## Zr₅Al₃N (P6₃/mcm)
DFT (PBEsol) results
magnetization M: 0.00 μ_B/atom

## Mg3ZnSe4 (Pmn21)
hybrid DFT (HSE06) results
computed Eg^dir: 3.39 eV
computed Eg^SOC: 3.26 eV

## BiTaO4 (Pnna), (010) surface
r2SCAN+rVV10 results
electron affinity (semilocal DFT): 1.76 eV
semilocal ionisation potential IP = E_vac − EV: 5.38 eV

## Ge₈Si₁₅CS₄₈ (P1)
r2SCANh results
atomic volume: 22.4 Å3/atom

## Sm₂InTe (R3̄m)
r2SCAN+rVV10 results
calculated density: 7.36 g cm⁻³
decomposition energy ΔEd (compound minus competing phases): 88 meV per atom
total density of states (TDOS) at EF: 0.42 per eV per atom

## Sr₂CuO₃ (Immm)
r2SCAN+rVV10 results
magnetization M: 0.00 μ_B/atom

## Pb5Bi2Te8 (P-3m1), (0001) surface
r2SCAN+rVV10 results
ionization potential (IP): 5.24 eV

## Ce3P2Te (P-3m1), (10-12) surface
DFT (r2SCAN) results
adsorption energy of the undissociated NH₃ molecule with the r²SCAN meta-GGA: -0.89 eV